{"compound": "potassium yttrium oxide KYO2", "space_group": "R-3m", "method": "DFT-PBE", "computed smallest direct gap [eV]": 4.118}